DFT results

Q: What does r2SCAN give for interstitial H near the interfaces of the Si(001)/SiO<sub>2</sub>/Hf<sub>0.5</sub>Zr<sub>0.5</sub>O<sub>2</sub> stack (1.0 Å deep in the Si from interface 1, upper Si(001) surface facing SiO<sub>2</sub>, bonds to 2 Si at charge +1 vs. 1 Si at charge -1) (remark: one site in one model; one charge is only metastable; a lower state of another sort isn't counted; the same calculation in HSE06 missed its lab check)?
A: The ε(+1/0) − E<sub>VBM</sub>, Si is 0.79 eV.

Q: What does HSE06 give for a vacancy of S beside a vacancy of S in the same plane in free-standing monolayer GaS (remark: such values missed their lab check)?
A: The (0/-1) thermodynamic transition level above the valence band edge is 2.01 eV, the (0/-1) thermodynamic transition level below the conduction band edge is 1.23 eV, the (0/-1) transition level referenced to vacuum is -4.77 eV, the (-1/-2) thermodynamic transition level above the valence band edge is 2.99 eV, the (-1/-2) thermodynamic transition level below the conduction band edge is 0.25 eV and the (-1/-2) transition level referenced to vacuum is -3.79 eV.